According to DFT-PBEsol, the point defect N_O (site 1 of 4) in TiI₂O₇ (Cmc2₁, no. 36) (1-in-28 replacement) has a net spin magnetisation per cell of 1 Bohr magnetons and a largest single-site spin moment (m_max) of 0.560 Bohr magnetons.
At the DFT-PBEsol level, the point defect Bi_Ge in SrBaGeSe₄ (P2₁/m, no. 11) (1-in-4 replacement) shows a net spin magnetisation per cell of 1 Bohr magnetons and a largest single-site spin moment (m_max) of 0.203 Bohr magnetons.
According to DFT (LDA), the point defect V_Cd⁰ (site 3 of 5) in ordered Cd₀.₆₂₅Zn₀.₃₇₅S₀.₈₇₅Se₀.₁₂₅ (P3m1, no. 156) (48-site supercell) (remark: doubtful) has a net spin magnetisation per cell of 0.348 Bohr magnetons and a largest single-site spin moment (m_max) of 0.083 Bohr magnetons.
According to DFT (LDA), the point defect In_Pb (site 1 of 2) in Pb₂ScNaO₆ (R3, no. 146) (1-in-6 replacement) has a net spin magnetisation per cell of 1 Bohr magnetons and a largest single-site spin moment (m_max) of 0.235 Bohr magnetons.
According to DFT-PBEsol, the point defect As_Se in Zn₂OSe (I-42d, no. 122) (1-in-8 replacement) (remark: doubtful: the moment doesn't fit the electron count, so bands are partly filled on this k-mesh) has a net spin magnetisation per cell of 0.853 Bohr magnetons and a largest single-site spin moment (m_max) of 0.198 Bohr magnetons.
According to r²SCAN+rVV10, the point defect Ga_Mn (7-fold site) in MnSe (manganese(II) selenide) (Pmm2, no. 25) (1-in-12 replacement) has a net spin magnetisation per cell of 4.019 Bohr magnetons and a largest single-site spin moment (m_max) of 4.403 Bohr magnetons.
According to BEEF-vdW, Sc substituting for Ca in Ca3UO6 (R-3) (1 in 12) has a net spin magnetisation per cell of 1 Bohr magnetons and a largest single-site spin moment (m_max) of 0.311 Bohr magnetons.
According to rVV10, the point defect Sb_Te (site 1 of 4) in MoTaSe₂Te₂ (P3m1, no. 156) (1-in-12 replacement) (remark: doubtful) has a net spin magnetisation per cell of 0.787 Bohr magnetons and a largest single-site spin moment (m_max) of 0.145 Bohr magnetons.
At the DFT-r2SCAN level, the point defect Ir_Ge in Zr₃GeO₈ (I-42m, no. 121) (1-in-4 replacement) shows a net spin magnetisation per cell of 1 Bohr magnetons and a largest single-site spin moment (m_max) of 0.530 Bohr magnetons.
At the r²SCAN+rVV10 level, the point defect Li_Si in ε-iron monosilicide (1-in-16 replacement) (remark: doubtful: the moment doesn't fit the electron count, so bands are partly filled on this k-mesh) shows a net spin magnetisation per cell of 20.07 Bohr magnetons and a largest single-site spin moment (m_max) of 1.936 Bohr magnetons.
According to r²SCAN+rVV10, S substituting for Cl in Cs2NaFeCl6 (I4/mmm) (1 in 18) has a net spin magnetisation per cell of 14 Bohr magnetons and a largest single-site spin moment (m_max) of 4.062 Bohr magnetons.
According to DFT-PBEsol, the point defect Ta_Li (site 2 of 2) in Föppl-structure lithium peroxide (1-in-16 replacement) (remark: doubtful: the moment doesn't fit the electron count, so bands are partly filled on this k-mesh) has a net spin magnetisation per cell of 1.069 Bohr magnetons and a largest single-site spin moment (m_max) of 0.331 Bohr magnetons.
According to DFT-HSE06, the point defect Pb_Sb (site 2 of 4) in a sheet of ordered Sb₂Se₁.₅Te₁.₅ (1-in-8 replacement) (remark: doubtful) has a net spin magnetisation per cell of 0.496 Bohr magnetons and a largest single-site spin moment (m_max) of 0.036 Bohr magnetons.
At the revPBE0 level, the point defect V_Au⁰ in AuFrSe (Cmcm, no. 63) (24-site supercell) (remark: doubtful) shows a net spin magnetisation per cell of 0.250 Bohr magnetons and a largest single-site spin moment (m_max) of 0.039 Bohr magnetons.
According to TM, the point defect V_I⁰ (3-fold site) in vacancy-ordered double perovskite rubidium hexaiodotellurate (P4/mnc, no. 128) (36-site supercell) has a net spin magnetisation per cell of 1 Bohr magnetons and a largest single-site spin moment (m_max) of 0.312 Bohr magnetons.
At the DFT-r2SCAN level, the point defect In_Mn in MnSrBaO₄ (I4mm, no. 107) (1-in-4 replacement) shows a net spin magnetisation per cell of 2.07 Bohr magnetons and a largest single-site spin moment (m_max) of 2.562 Bohr magnetons.